As in place of one Mo atom in the top plane of the Mo(111) surface was studied in BEEF-vdW on rescaled rev-vdW-DF2 geometries (remark: the same calculation in rev-vdW-DF2 missed its lab check on pure metals), where its ΔE for host + AsH3(g) → host with As in place of one Mo + 3/2 H2(g) + Mo(s) equals -2.86 eV and its E_seg (vs. equivalent site 5.2 Å deep, negative when this site is preferred) equals -2.87 eV.
Ru in place of one Ti atom in the top plane of the Si/Ti-terminated C54-TiSi2(131) surface (a < b < c setting) was studied in rev-vdW-DF2 (remark: this method missed its lab check on pure metals), where its reaction energy ΔE for host + Ru(s) → Ru-substituted host + Ti(s) equals -0.40 eV and its E_seg (vs. equivalent site 4.6 Å deep, negative when this site is preferred) equals -0.77 eV.
Within r²SCAN+rVV10 on rescaled rev-vdW-DF2 geometries, P in place of one Si atom in the top plane of the Si/Ti-terminated Ti5Si3(0001) surface (remark: the same calculation in rev-vdW-DF2 missed its lab check on pure metals; the slab may have a lower magnetic state) is found to have a ΔE for host + PH3(g) → host with P in place of one Si + 3/2 H2(g) + Si(s) of -1.76 eV and an E_seg (vs. equivalent site 5.1 Å deep, negative when this site is preferred) of -0.53 eV.
Zn in place of one Al atom in the top plane of the Al-terminated Al3Ti(110) surface was studied in r²SCAN+rVV10 on rescaled rev-vdW-DF2 geometries (remark: the same calculation in rev-vdW-DF2 missed its lab check on pure metals), where its reaction energy ΔE for host + Zn(s) → Zn-substituted host + Al(s) equals 0.35 eV and its E_seg (vs. equivalent site 5.4 Å deep, negative when this site is preferred) equals -0.18 eV.
Within r²SCAN+rVV10 on rescaled rev-vdW-DF2 geometries, the Hf_Ru defect 4.2 Å below the Ru(0001) surface (remark: the same calculation in rev-vdW-DF2 missed its lab check on pure metals) is found to have a reaction energy ΔE for host + Hf(s) → Hf-substituted host + Ru(s) of -0.62 eV.
the Ni/Si-terminated NiSi(010) slab with F substituted for one of its top-layer Si atoms (F relaxes to an off-site position, axes chosen so that b < a < c) was studied in r²SCAN+rVV10 on rescaled rev-vdW-DF2 geometries (remark: the same calculation in rev-vdW-DF2 missed its lab check on pure metals; metastable, as the impurity lies lower away from the site), where its formation energy of substitutional F on the Si site relative to HF(g) − 1/2 H2(g) and Si(s) equals 0.20 eV and its E_seg (vs. equivalent site 5.0 Å deep, negative when this site is preferred) equals -2.47 eV.
Within rev-vdW-DF2, Br in place of one Ni atom 4.2 Å below the Al/Ni-terminated NiAl(110) surface (remark: this method missed its lab check on pure metals) is found to have an E_sub (Br from HBr(g) − ½ H2(g), Ni to FM bulk Ni) of 4.73 eV.
silver incorporated at one Si lattice site 4.4 Å beneath the Si-terminated (112) surface of MoSi2 (tetragonal) was studied in r²SCAN+rVV10 on rescaled rev-vdW-DF2 geometries (remark: the same calculation in rev-vdW-DF2 missed its lab check on pure metals), where its reaction energy ΔE for host + Ag(s) → Ag-substituted host + Si(s) equals 3.21 eV.
Within BEEF-vdW on rescaled rev-vdW-DF2 geometries, the Sn_Rh defect 2.2 Å below the Rh(111) surface (remark: the same calculation in rev-vdW-DF2 missed its lab check on pure metals) is found to have an E_f(Sn_Rh) with μ_Sn from solid α-Sn and μ_Rh from solid Rh of -0.79 eV and an E_seg (vs. equivalent site 4.3 Å deep, negative when this site is preferred) of -0.25 eV.
nickel incorporated at one Si lattice site 1.5 Å beneath the CoSi2(111) surface (Si-terminated) was studied in r²SCAN+rVV10 on rescaled rev-vdW-DF2 geometries (remark: the same calculation in rev-vdW-DF2 missed its lab check on pure metals; the thin clean slab is slightly more stable with its upper planes slid), where its substitution energy relative to bulk Si and ferromagnetic bulk Ni equals 1.02 eV and its E_seg (vs. equivalent site 6.1 Å deep, negative when this site is preferred) equals 0.12 eV.
Hf in place of one Al atom 5.3 Å below the Al-terminated Al3Ta(110) surface was studied in r²SCAN+rVV10 on rescaled rev-vdW-DF2 geometries (remark: the same calculation in rev-vdW-DF2 missed its lab check on pure metals), where its reaction energy ΔE for host + Hf(s) → Hf-substituted host + Al(s) equals 1.37 eV.
Ag in place of one Cu atom 5.4 Å below the Cu(100) surface was studied in rev-vdW-DF2 (remark: this method missed its lab check on pure metals), where its reaction energy ΔE for host + Ag(s) → Ag-substituted host + Cu(s) equals 0.41 eV.
Within rev-vdW-DF2, substitutional Ge at the Zr site 4.6 Å below the Si-terminated ZrSi2(021) surface (axes c < a < b) (remark: this method missed its lab check on pure metals; metastable, as a structure with a displaced host atom lies lower) is found to have a reaction energy ΔE for host + Ge(s) → Ge-substituted host + Zr(s) of 4.50 eV.
substitutional Br at the Si site 0.6 Å below the Co/Si-terminated CoSi(100) surface (bromine relaxes away from the ideal site) was studied in BEEF-vdW on rescaled rev-vdW-DF2 geometries (remark: the same calculation in rev-vdW-DF2 missed its lab check on pure metals; the clean slab may be magnetic), where its formation energy of substitutional Br on the Si site relative to HBr(g) − 1/2 H2(g) and Si(s) equals 0.97 eV.
the W_Ir defect 2.2 Å below the Ir(111) surface was studied in BEEF-vdW on rescaled rev-vdW-DF2 geometries (remark: the same calculation in rev-vdW-DF2 missed its lab check on pure metals), where its reaction energy ΔE for host + W(s) → W-substituted host + Ir(s) equals -1.72 eV and its E_seg (vs. equivalent site 4.4 Å deep, negative when this site is preferred) equals -0.49 eV.
Sb_Al in CuAl2(001) (θ phase, Al termination, depth 4.7 Å) was studied in r²SCAN+rVV10 on rescaled rev-vdW-DF2 geometries (remark: the same calculation in rev-vdW-DF2 missed its lab check on pure metals), where its ΔE for host + SbH3(g) → host with Sb in place of one Al + 3/2 H2(g) + Al(s) equals -0.25 eV.